DFT results

At the r2SCAN+rVV10 level, the band of the Si-H stretch of SiH bonded to three Si (one mode per cell) at the reacting site after the step Si-H* + HfCp(NMe2)3 → Si-Hf(C5H5)(NMe2)2* + HNMe2 on dimerized Si(100) slab (2×1 reconstruction, one terminal H per dimer atom) (cell area 1.2 nm²) (remark: not checked against measurements; this method's intensities are noisy on Si and Ge, and weak ones by twofold or more; the product may have lower forms) shows an integrated IR absorption intensity per cell, polarised along the surface normal of 15 km/mol. At the rev-vdW-DF2 level, the band of the torsion of OH bonded to Si (one mode per cell) at the reacting site after the step O-HfCl3* + NH3 → O-HfCl2(NH2)* + HCl (earlier: HfCl4 binds at O-H and loses Cl as HCl) on hydroxylated (101) face of α-cristobalite SiO2 with 4.9 OH nm⁻² present as single silanols (cell area 1.6 nm²) (remark: not checked against measurements; the product may have lower forms) shows an integrated IR absorption intensity per cell, polarised along the surface normal of 0.2 km/mol.